Task: estimate the DFT-PBEsol result for neutral V_{O} (site 3 of 3) in Pb2HfNbO6 (I4mm) (30-atom cell, from the pure elements).
Answer: ΔEf 4.83 eV

Q: What does WC give for Hf_{Ta} in AlB2-type tantalum diboride (P6/mmm) (1 in 8)?
A: The density of electronic states g(E) within roughly 0.4 eV on either side of the Fermi level is 0.306 states/eV per atom.

Task: estimate the DFT-HSE06 result for a neutral Ga vacancy in In2GaSb3 (Cm) (30-atom cell) (remark: doubtful).
Answer: M_tot per cell 1 μB

Task: estimate the DFT-r2SCAN result for neutral Ta_{Fe} in TaFe4In (F-43m) (24-atom cell, from the pure elements) (remark: doubtful).
Answer: ΔEf 0.81 eV

Task: estimate the HISS result for a (11-20) slab of potassium hexafluoroiridate(V) (R-3m) (3.8 Å film).
Answer: ionization energy 9.29 eV

Task: estimate the MACE-MPA-0 (machine-learned potential) result for KLaTa2O6 (Fm-3m).
Answer: isotropic shear modulus μ (Hill approximation) 66.16 GPa, E_Hill 178.3 GPa, elastic modulus C11 366.2 GPa, elastic modulus C12 109.0 GPa, elastic modulus C44 40.96 GPa and Poisson's ratio (Hill) 0.347

Q: What does PBE0 give for Br_{Cl} in Cs2SeF4Cl2 (I4/m) (1 in 8)?
A: The theoretical maximum gap around the Fermi energy is 4.451 eV and the theoretical HOMO-LUMO energy gap ΔEHL is 4.451 eV.

Q: What does DFT-r2SCAN give for Ba2CdTeO6 (Fm-3m)?
A: The unit cell dimension a is 8.371 Å.

Task: estimate the DFT (LDA) result for the (010) surface of Pb3S2Se (C2/c) (19.0 Å film).
Answer: electron affinity 4.32 eV

Q: What does DFT-PBEsol give for the (110) surface of Ta4WMo5 (P4/mmm) (9.0 Å film)?
A: The workfunction is 4.65 eV.

Task: estimate the DFT-PBEsol result for the (100) surface of Zr3TiN4 (I4/mmm) (4.5 Å film) (remark: doubtful).
Answer: density of electronic states g(E) within roughly 0.2 eV on either side of the Fermi level 0.476 states/eV per atom

Task: estimate the DFT-HSE06 result for BaRhBiO6(11-20) surface (P312) (8.1 Å film).
Answer: electron affinity 5.67 eV

Task: estimate the DFT-HSE06 result for neutral Ga_{Ti} (site 1 of 2) in Ti6GaSi (P-6m2) (24-atom cell).
Answer: density of electronic states g(E) within roughly 0.4 eV on either side of the Fermi level 0.524 states/eV per atom

Task: estimate the DFT-PBEsol result for Ge7C (Pm).
Answer: density of electronic states g(E) within roughly 0.4 eV on either side of the Fermi level 0.134 states/eV per atom

Task: estimate the DFT-r2SCAN result for AuSn3Sb (P2_1/c).
Answer: theoretical band gap Eg 0.00 eV

Task: estimate the DFT-HSE06 result for neutral V_{C} (site 3 of 3) in Hf7TiC8 (C2/m) (32-atom cell).
Answer: density of electronic states g(E) within roughly 0.4 eV on either side of the Fermi level 0.126 states/eV per atom